CsMg2Zn2As3 (space group Pmmm) / DFT (r2SCAN) / cell parameter a: 4.213 angstrom / lattice constant b: 4.411 angstrom / unit cell dimension c: 10.79 angstrom
N4Sc2SnZn (space group Pm), B-for-Zn substitution, substituted fraction x = 1/4 / DFT (r2SCAN) / cell parameter a: 5.020 angstrom / lattice constant b: 3.511 angstrom / unit cell dimension c: 6.232 angstrom / average distance from the dopant site to its 4 nearest neighbors: 1.796 angstrom / per-atom volume change ΔV/V0: -1.527 %
antimonselite (Sb2Se3), Cl-for-Se substitution (3-fold site), substituted fraction x = 1/24 / r2SCAN+D3(BJ) / cell parameter a: 11.92 angstrom / lattice constant b: 4.038 angstrom / unit cell dimension c: 11.53 angstrom / average distance from the dopant site to its 3 nearest neighbors: 2.907 angstrom / per-atom volume change ΔV/V0: 0.509 %
Ti4BN2 (space group Cmcm), C substituting for B, 1 in 6 / DFT (r2SCAN) / cell parameter a: 3.042 angstrom / lattice constant b: 9.862 angstrom / unit cell dimension c: 10.18 angstrom / average distance from the dopant site to its 6 nearest neighbors: 2.292 angstrom / per-atom volume change ΔV/V0: -0.619 %
Li2NbO3 (space group C2/m), Sb-for-Nb substitution, substituted fraction x = 1/6 / hybrid DFT (HSE06) / cell parameter a: 5.304 angstrom / lattice constant b: 9.090 angstrom / unit cell dimension c: 5.306 angstrom / average distance from the dopant site to its 6 nearest neighbors: 2.245 angstrom / per-atom volume change ΔV/V0: 5.434 %
F3Na (space group R-3m) / DFT (r2SCAN) / cell parameter a: 3.610 angstrom / unit cell dimension c: 15.83 angstrom
OZr3 (space group R-3c), S-for-O substitution, substituted fraction x = 1/8 / DFT (r2SCAN) / cell parameter a: 5.693 angstrom / unit cell dimension c: 15.79 angstrom / average distance from the dopant site to its 6 nearest neighbors: 2.447 angstrom / per-atom volume change ΔV/V0: 2.591 %
PuGa6 (space group P4/nbm), Hf substituting for Pu, 1 in 4 / DFT (PBEsol) (remark: not the ground state) / cell parameter a: 5.810 angstrom / unit cell dimension c: 7.526 angstrom / average distance from the dopant site to its 12 nearest neighbors: 3.074 angstrom / per-atom volume change ΔV/V0: -1.887 %
Co3Fe2Ni4 (space group C2/m), Mn-for-Ni substitution (next to 5 Co, 2 Fe and 5 Ni), substituted fraction x = 1/16 / DFT (PBEsol) / cell parameter a: 10.60 angstrom / lattice constant b: 3.446 angstrom / unit cell dimension c: 5.518 angstrom / average distance from the dopant site to its 12 nearest neighbors: 2.484 angstrom / per-atom volume change ΔV/V0: 0.426 %
Sr2HfPbO6 (space group P21/c), N substituting for O (site 2 of 3), 1 in 24 / DFT (r2SCAN) / cell parameter a: 5.824 angstrom / lattice constant b: 5.899 angstrom / unit cell dimension c: 10.12 angstrom / average distance from the dopant site to its 2 nearest neighbors: 2.161 angstrom / per-atom volume change ΔV/V0: 0.579 %
Sc8SeSi3Te4 (space group R-3m), Bi-for-Sc substitution (next to 3 Si and 3 Te), substituted fraction x = 1/16 / DFT (r2SCAN) / cell parameter a: 8.031 angstrom / unit cell dimension c: 20.18 angstrom / average distance from the dopant site to its 6 nearest neighbors: 3.028 angstrom / per-atom volume change ΔV/V0: 1.891 %
CaF5V (space group C2/c) / hybrid DFT (HSE06) / cell parameter a: 9.050 angstrom / lattice constant b: 6.497 angstrom / unit cell dimension c: 7.701 angstrom
GeNiRh2 (space group Fm-3m) / DFT (r2SCAN) / cell parameter a: 5.917 angstrom
PtRh, (10-11) surface slab, ~9 Å thick ({533} of the parent cubic lattice) / DFT (PBEsol) / cell parameter a: 2.719 angstrom / lattice constant b: 17.93 angstrom / average nearest-neighbour interatomic distance: 2.651 angstrom / distance between the outermost atomic planes: 8.569 angstrom
Ba3SbClBr2 (space group P4/mmm) / hybrid DFT (HSE06) / cell parameter a: 6.715 angstrom / unit cell dimension c: 6.803 angstrom / density: 3.946 g/cm3 / average nearest-neighbour interatomic distance: 3.358 angstrom / average distance d_avg from Sb to the 6 nearest atoms: 3.372 angstrom
Au4Ni (space group I4/m) / DFT (r2SCAN) / cell parameter a: 6.422 angstrom / unit cell dimension c: 3.925 angstrom / density: 17.37 g/cm3 / average nearest-neighbour interatomic distance: 2.795 angstrom / closest atom–atom distance: 2.795 angstrom